First-principles data

Within PET-MAD-S 1.6 (machine-learned potential), Nb3Mo3PtAl in Pmm2 (-2.25% biaxial strain in the (100) plane, other dimensions held) is found to have an energy relative to the unstrained cell of 24.03 meV/atom and a mean in-plane stress, positive in tension of -11.01 GPa.
TaMoIrCo5 in Amm2 (+1% biaxial strain in the (001) plane) was studied in SevenNet-0 (machine-learned potential), where its energy relative to the unstrained cell equals 2.192 meV/atom and its mean in-plane stress, positive in tension equals 2.825 GPa.
β-HGaO$_{2}$ in Pmn2$_{1}$, orthorhombic ((001) in-plane biaxial strain of +2%, no out-of-plane cell relaxation) was studied in DFT (PBEsol), where its energy relative to the unstrained cell equals 7.385 meV/atom and its mean in-plane stress, positive in tension equals 7.144 GPa.
Within WC, ordered Mg$_{0.5}$Zn$_{0.5}$Se in P4/mmm, tetragonal (+2.25% [110]/[001] shear strain) is found to have an energy relative to the unstrained cell of 1.238 meV/atom and a shear stress of 0.895 GPa.
Within GFN1-xTB (tight binding), a 2D sheet of ordered MoS$_{0.5}$Se$_{1.5}$ (uniaxial strain of +3% parallel to the shortest primitive vector, no Poisson relaxation) is found to have an energy relative to the unstrained cell of 6.680 meV/atom and a uniaxial stress, positive in tension of 2.135 N/m.
Within GFN1-xTB (tight binding), ordered In$_{0.75}$Al$_{0.25}$N in Pm, monoclinic (under biaxial strain of +1.5% in the (001) plane) is found to have an energy relative to the unstrained cell of 3.003 meV/atom and a mean in-plane stress, positive in tension of 1.982 GPa.
Within DFT (PBEsol), ordered W$_{0.5}$Mo$_{0.5}$O$_{3}$ in Pmm2, orthorhombic (under biaxial strain of +2% in the (010) plane) (remark: doubtful) is found to have an energy relative to the unstrained cell of 11.46 meV/atom.
Ba4Zn2AsPBi2 in Cm (+1.5% biaxial strain in the (001) plane) was studied in PET-OMat-S+D3(BJ) (machine-learned potential), where its energy relative to the unstrained cell equals 2.799 meV/atom and its mean in-plane stress, positive in tension equals 0.895 GPa.
NbW$_{3}$S$_{8}$ in P$\bar{6}$m2, hexagonal ((0001) in-plane biaxial strain of +2.4%, no out-of-plane cell relaxation) was studied in GFN1-xTB (tight binding), where its energy relative to the unstrained cell equals 12.99 meV/atom and its mean in-plane stress, positive in tension equals 4.804 GPa.
Within MACE-MPA-0 (machine-learned potential), ordered CoNiGe$_{0.5}$Si$_{1.5}$ in Pm, monoclinic ((100) in-plane biaxial strain of -4.5%, no out-of-plane cell relaxation) is found to have an energy relative to the unstrained cell of 68.80 meV/atom and a mean in-plane stress, positive in tension of -22.78 GPa.
Within DFT (PBE), In$_{2}$AlAsSb$_{2}$ in P3m1, trigonal (under biaxial strain of +0.8% in the (0001) plane) is found to have an energy relative to the unstrained cell of 1.116 meV/atom and a mean in-plane stress, positive in tension of 0.695 GPa.
Within SevenNet-l3i5 (machine-learned potential), ordered Na$_{0.8}$Li$_{0.2}$F in R$\bar{3}$m, rhombohedral (+1% strain along the [0001] axis, no transverse cell relaxation) is found to have an energy relative to the unstrained cell of 0.323 meV/atom and a uniaxial stress, positive in tension of 0.859 GPa.